r²SCAN with half a core hole predicts that the O atom (of those within 4 Å) whose 1s level changes most at an O vacancy (charge 0) in underdense amorphous InGaZnO₄ of density 5.53 g/cm³ (remark: such values missed their lab check; a learned potential made the glass; some sites may ionize in a larger cell; some sites include a lasting rearrangement of the glass) has an onset of the O K-edge absorption (where the cross-section reaches 0.25 Mb, with 1 eV broadening, calibrated to ZnO's measured peak, mean over the 4 sites where it's bonded to 1 In and 2 Ga) of 532.32 eV, an onset of the O K-edge absorption (where the cross-section reaches 0.25 Mb, with 1 eV broadening, calibrated to ZnO's measured peak, mean over the 7 sites where it's bonded to 1 In, 1 Ga and 1 Zn) of 531.50 eV, a centroid of the O K-edge absorption (over 528 to 548 eV, with 1 eV broadening, calibrated to ZnO's measured peak, mean over 32 sites) of 538.78 eV, a centroid of the O K-edge absorption (over 528 to 548 eV, with 1 eV broadening, calibrated to ZnO's measured peak, lowest of 32 sites) of 538.09 eV, a centroid of the O K-edge absorption (over 528 to 548 eV, with 1 eV broadening, calibrated to ZnO's measured peak, highest of 32 sites) of 539.46 eV and a scatter (1σ) of the centroid of the O K-edge absorption (over 32 sites) of 0.36 eV.

r²SCAN with half a core hole gives an O atom (neighbours Ga at 1.93 Å (which has 5 O), Zn at 1.96 Å (4 O), Zn at 2.07 Å (5 O), In at 2.30 Å (6 O)) in amorphous indium gallium zinc oxide with an atomic ratio of In:Ga:Zn = 2:1:3 (melt-quench model no. 5, without defects, 1 eV smearing, energy calibration from the experimental ZnO peak position) (remark: such values missed their lab check; a learned potential made the glass) an onset of the O K-edge absorption (where the cross-section reaches 0.25 Mb) of 531.96 eV, a centroid of the O K-edge absorption (over 528 to 548 eV) of 538.94 eV, a peak energy of the O K-edge absorption (1st of 4 peaks) of 534.5 eV, a peak energy of the O K-edge absorption (2nd of 4 peaks) of 537.2 eV, a peak energy of the O K-edge absorption (3rd of 4 peaks) of 539.4 eV and a peak energy of the O K-edge absorption (4th of 4 peaks) of 542.9 eV.

LAK with a full core hole on r²SCAN geometries gives an O atom (neighbours Ga at 1.84 Å (which has 4 O), Ga at 1.89 Å (4 O), In at 2.10 Å (6 O)) in amorphous In-Ga mixed oxide with a molar In-to-Ga ratio of 1:5 (melt-quench model no. 2, without defects, 1 eV smearing, energy calibration from the experimental ZnO peak position) (remark: such values missed their lab check; a learned potential made the glass) an onset of the O K-edge absorption (where the cross-section reaches 0.25 Mb) of 532.59 eV, a centroid of the O K-edge absorption (over 528 to 548 eV) of 538.76 eV, a peak energy of the O K-edge absorption (1st of 3 peaks) of 534.9 eV, a peak energy of the O K-edge absorption (2nd of 3 peaks) of 538.2 eV and a peak energy of the O K-edge absorption (3rd of 3 peaks) of 546.0 eV.